Computed values

BiVO3 (space group P2_1/c) | r2SCAN+U | density: 8.51 g/cm³ | decomposition energy (negative if stable): 57 meV/atom
YNiSi2 (space group Cmcm) | GGA-PBE | net magnetic moment μ: 0.0 μ_B/atom
KNdSiS4 (space group P2_1) | r²SCAN | cell volume per atom: 26 Å³ per atom
Lu2CrFeSi4 (space group Amm2) | r²SCAN | bulk elastic modulus: 126 GPa
NiTi4BN4 (space group P4/nmm) | r²SCAN | bulk elastic modulus: 277 GPa
Li2HfI6 (space group R3) | r2SCAN+rVV10 | density: 5.19 g/cm³ | decomposition energy (negative if stable): 28 meV/atom | cohesion energy: 3.25 eV/atom
Th3O4TeSe (space group I4mm) | r²SCAN | density: 9.39 g/cm³ | decomposition energy (negative if stable): 18 meV/atom | cohesion energy: 7.20 eV/atom
LiZr2Tc (space group P4/mmm) | r²SCAN | density: 6.32 g/cm³ | cohesion energy: 4.90 eV/atom | D(EF): 0.793 per eV per atom
CaLu2Te4 (space group C2/m) | r2SCAN+rVV10 | ΔEf: -1.6 eV/atom
Ni9H (space group I-4m2) | r²SCAN | net magnetic moment μ: 0.6 μ_B/atom
Mn3Os (space group I4mm) | r²SCAN | ΔEf: -0.1 eV/atom
SrYMnH6 (space group P4/nmm) | GGA-PBE | ΔEf: -0.5 eV/atom
K2ThCl6 (space group I4/mmm) | r²SCAN | ΔEf: -2.4 eV/atom
K2FeIO6 (space group Fm-3m) | GGA-PBE | ΔEf: -0.9 eV/atom
PtCrO4 (space group Cmmm) | r2SCAN+U | cell volume per atom: 10 Å³ per atom
NaCuMn2O6 (space group Cmcm) | r2SCAN+rVV10 | theoretical bandgap: 1.1 eV
BaCdGe (space group Pnma) | GGA-PBE | net magnetic moment μ: 0.0 μ_B/atom
Ba2OTe (space group C2/c) | HSE | theoretical direct gap Eg^dir: 2.95 eV | density: 4.99 g/cm³ [experiment: Ba2OTe (P4/nmm): optical gap = 3.0 eV (approximate value)]
VCl2·2H2O (space group C2/m) | HSE06+D3 | net magnetic moment μ: 0.0 μ_B/atom
Cs2MnGeCl6 (space group Fm-3m) | r²SCAN | maximum on-site magnetic moment: 4.41 Bohr magnetons | net magnetization: 0.00 T | magnetic energy difference ΔE = E_other − EFM (lowest-energy other order): -10 meV per magnetic atom
YAgTe2 (space group P-3m1) | r2SCAN+rVV10 | ΔEf: -1.1 eV/atom
TlSr2MnO5 (space group Ima2), transition: Néel | r2SCAN+U fit to orders | θCW (fit to energies of magnetic configurations): -348 K | magnon bandwidth from energy mapping: 39 meV | magnon velocity vm by energy-mapping analysis: 22.8 km/s
RbAuS3 (space group C2/c) | r2SCAN+rVV10 | bulk elastic modulus: 18 GPa
Na2ZnTiO4 (space group C2) | r²SCAN | ε_elec from r2SCAN: 3.08